According to DFT-r2SCAN, Ga3BAs4 (P-43m) has a hole mass (harmonic mean over directions) of 0.172 m_e and an energy of mixing from BAs and GaAs in the F-43m structure of 119.4 meV/atom.
According to PBEsol+D3(BJ), the point defect N(O) (next to 3 In and 1 Zn) in CdZnIn4O8 (I-4m2) (1 in every 16 substituted) (remark: doubtful: it includes the strain energy of another functional's geometry) has a substitution energy of 4.7 eV.
According to HSE06@PBE, a (100) slab of rutile HfO2 (P42/mnm) (d_slab = 7.2 Å) has a calculated smallest direct gap of 5.842 eV. Experiment gives bulk HfO2 (phase not stated) a smallest direct gap of 5.9 eV.
At the DFT-PBEsol level, a (010) slab of MgIn2Sb (Cm) (d_slab = 4.1 Å) shows a surface energy of 0.5 J/m2.
According to PET-OMat-S (machine-learned potential), the point defect Zn(Al) in ordered Ga0.5Al0.5P (I-42d) (1 in every 8 substituted) has a substitution energy of 1.1 eV.
According to DFT-PBEsol, FeCoPtNi (Pmm2) has a density of states within about 0.2 eV of the Fermi level of 1.023 states/eV per atom, a mean Fermi velocity of 2.774 10⁵ m/s, a spin polarisation near the Fermi level of -60.30 % and a largest spin moment on one atom of 2.749 μB.
At the DFT-PBE level, a (010) slab of ordered Sc0.5Al0.5N (C2/m) (d_slab = 7.6 Å) shows an ionization potential of 3.8 eV.
According to DFT-PBEsol, a (100)-oriented film of TiGeSb (~7 Å thick) has a work function of 4.2 eV.
At the DFT-PBEsol level, TiC2O6 (C222) shows a volume of 11 Å³/atom.
According to DFT-PBEsol, a (100) slab of YPtGa3 (I-4m2) (d_slab = 6.1 Å) has a work function of 4.0 eV.
According to DFT-PBE, ordered Ta0.5Nb0.5N (P-3m1) has a density of states within about 0.4 eV of the Fermi level of 0.184 states/eV per atom.
According to DFT-PBEsol, a (110) slab of Sc2ZnPb (P4/mmm) (d_slab = 9.8 Å) has a mean distance to the nearest neighbour of 2.906 Å, a distance between the film's outermost nuclei of 8.197 Å and a shortest distance between two atoms of 2.811 Å.
According to PBE0@PBE, a (001)-oriented film of AgCl (~11 Å thick) has a calculated smallest direct gap of 4.598 eV.
According to r2SCAN+D3(BJ)-ATM, Sr2ZrTiO6 (I4/m) has a calculated smallest direct gap of 3.162 eV.
At the DFT-PBE level, Ge substituting for Ga (4-fold site) in beta-Ga2O3 (C2/m) (25% Ge) shows a lattice constant a of 12.68 Å, a lattice constant b of 3.096 Å, a lattice constant c of 6.046 Å, a mean distance from the doped site to its 4 nearest neighbours of 1.918 Å and a change in volume per atom of 4.249 %.
At the DFT-PBEsol level, the point defect Zn(Al) in NaTl-type LiAl (x_Zn = 12.5%) (remark: doubtful) shows a density of states within about 0.4 eV of the Fermi level of 0.167 states/eV per atom.